First-principles data

Formula  Symmetry  Method  Remark  Energy of mixing from Hf2BO and Hf2NO in the R-3m structure [meV/atom]
Hf8BN3O4  R-3m  AM05  doubtful: it includes the strain energy of another functional's geometry  -36.76